{"compound": "Nb4N3", "space_group": "I4/mmm", "system": "Cd migration by the interstitial mechanism", "method": "r2SCAN", "Bader charge of Cd (at the transition state) [e]": -0.70, "magnetic moment of Cd (at the transition state) [μB]": 0, "relaxation volume (at the transition state) [Å³]": 26.0, "shortest Cd-Nb distance (at the transition state) [Å]": 2.46, "shortest Cd-N distance (at the transition state) [Å]": 3.00}
{"compound": "cadmium telluride (CdTe)", "system": "Cu-on-Cd substitution, charge -1, atom: Cd with 4 Te at 2.82 to 2.86 Å, 4.5 Å from the defect", "method": "r2SCAN", "Bader charge of Cd (ground state) [e]": 0.60, "change in the Bader charge of Cd (from the perfect crystal) [e]": -0.01}
{"compound": "one Cd atom on free-standing monolayer 1T-ZrS2 with one S vacancy in the upper face", "system": "where it lands from below", "method": "r2SCAN+rVV10", "Bader charge of Cd [e]": 0.08, "Hirshfeld moment of Cd [μB]": 0.00, "net spin moment [μB]": 0.0, "shortest Cd-S distance [Å]": 3.52}
{"compound": "Ta5N6", "space_group": "P63/mcm", "system": "Cd interstitial", "method": "r2SCAN", "Bader charge of Cd [e]": 1.17, "magnetic moment of Cd [μB]": 0, "relaxation volume [Å³]": 11.7, "shortest Cd-N distance [Å]": 2.24}
{"compound": "single Cd atom on free-standing monolayer 1H-MoTe2 with one Te of the top layer substituted by O", "system": "where the adatom comes to rest after approaching the upper face", "method": "r2SCAN+rVV10", "Bader charge of Cd [e]": 0.20, "Hirshfeld moment of Cd [μB]": 0.00, "net spin moment [μB]": 0.0, "shortest Cd-O distance [Å]": 2.53}
{"compound": "one Cd atom on free-standing monolayer 1H-MoSe2 with two neighbouring empty Se columns", "system": "where it lands", "method": "r2SCAN+rVV10", "Bader charge of Cd [e]": 0.38, "Hirshfeld moment of Cd [μB]": 0.00, "net spin moment [μB]": 0.0, "shortest Cd-Mo distance [Å]": 2.74, "shortest Cd-Se distance [Å]": 2.75}